Computed values

r²SCAN gives a Zn atom (bonded to 3 O and 1 H; to 4 O without the defect; 1.80 Å from the defect) at interstitial H (charge -1; as H on metal; nearest metals Zn at 1.6 Å, Zn at 1.8 Å, Zn at 3.3 Å, Ga at 3.4 Å and Ga at 3.7 Å) in amorphous InGaZnO4 of low density (5.24 g/cm³) (remark: not checked against measurements; a learned potential made the glass; usually not the lowest form at this charge; without the cell's charged background, about 0.2 eV higher per unit of positive charge; with the core hole its sign may differ) an initial-state Zn 1s binding-energy shift (relative to its element's mean in the defect-free film) of -0.10 eV and an initial-state Zn 1s binding-energy shift (relative to the same atom without the defect) of -0.10 eV.